First-principles data

formula, symmetry, theory, total magnetic moment per atom [Bohr magnetons per atom]
Rb₃V₅O₁₄, P31m, DFT (r2SCAN), 0.00
UTe₁₅O₄₈, R-3, r²SCANh, 0.00